DFT results

## substitutional Si on the Al site of the Σ9(221)[1-10] symmetric tilt grain boundary in CsCl-type NiAl, 4.06 solutes per nm² of boundary
DFT-r2SCAN results
remark: a lower structure may exist
shortest Si-Ni distance: 2.24 Å
shortest Si-Al distance: 2.59 Å
Bader charge of the Si solute: -0.14 e
expansion normal to the boundary, relative to the clean one: -0.05 Å